Calculations on BiAgMg3 [P21/m] with r2SCAN yield a plasma frequency of 4.75 eV, a rms Fermi velocity of 7.89 ×10⁵ m/s, a resistivity times mean free path of 18.0 ×10⁻¹⁶ Ω m², a lowest plasma frequency of 3.88 eV, a highest plasma frequency of 5.37 eV and a resistivity times mean free path along best axis of 14.6 ×10⁻¹⁶ Ω m².

With r2SCAN, we obtain for Al3Ir4Ti [I4/mmm] a plasma frequency of 4.98 eV, a rms Fermi velocity of 6.91 ×10⁵ m/s, a resistivity times mean free path of 14.1 ×10⁻¹⁶ Ω m², a lowest plasma frequency of 2.96 eV, a highest plasma frequency of 7.55 eV and a resistivity times mean free path along best axis of 5.96 ×10⁻¹⁶ Ω m².

With r2SCAN+rVV10, we obtain for La6ZnSb15 [Imm2] a plasma frequency of 3.02 eV, a rms Fermi velocity of 5.93 ×10⁵ m/s, a resistivity times mean free path of 36.2 ×10⁻¹⁶ Ω m², a lowest plasma frequency of 1.52 eV, a highest plasma frequency of 3.63 eV and a resistivity times mean free path along best axis of 26.0 ×10⁻¹⁶ Ω m².

Calculations on Ga3IrSr [Cmcm] with r2SCAN yield a plasma frequency of 3.42 eV, a rms Fermi velocity of 4.42 ×10⁵ m/s, a resistivity times mean free path of 20.7 ×10⁻¹⁶ Ω m², a lowest plasma frequency of 3.14 eV, a highest plasma frequency of 3.89 eV and a resistivity times mean free path along best axis of 17.5 ×10⁻¹⁶ Ω m².

Calculations on Pt7La3Si4 [C2/m] with r2SCAN yield a plasma frequency of 2.73 eV, a rms Fermi velocity of 4.11 ×10⁵ m/s, a resistivity times mean free path of 28.5 ×10⁻¹⁶ Ω m², a lowest plasma frequency of 2.24 eV, a highest plasma frequency of 3.30 eV and a resistivity times mean free path along best axis of 18.9 ×10⁻¹⁶ Ω m².

With r2SCAN+rVV10, we obtain for IrSr3Ba [Cmcm] a plasma frequency of 2.45 eV, a rms Fermi velocity of 4.13 ×10⁵ m/s, a resistivity times mean free path of 34.9 ×10⁻¹⁶ Ω m², a lowest plasma frequency of 2.13 eV, a highest plasma frequency of 2.72 eV and a resistivity times mean free path along best axis of 28.7 ×10⁻¹⁶ Ω m².

With r2SCAN, we obtain for SnAlY [Cmcm] a plasma frequency of 3.93 eV, a rms Fermi velocity of 6.65 ×10⁵ m/s, a resistivity times mean free path of 22.5 ×10⁻¹⁶ Ω m², a lowest plasma frequency of 3.31 eV, a highest plasma frequency of 4.27 eV and a resistivity times mean free path along best axis of 18.2 ×10⁻¹⁶ Ω m².

Calculations on Zn2Pt2Ba3 [Immm] with r2SCAN yield a plasma frequency of 3.05 eV, a rms Fermi velocity of 4.06 ×10⁵ m/s, a resistivity times mean free path of 23.7 ×10⁻¹⁶ Ω m², a lowest plasma frequency of 2.48 eV, a highest plasma frequency of 3.46 eV and a resistivity times mean free path along best axis of 20.6 ×10⁻¹⁶ Ω m².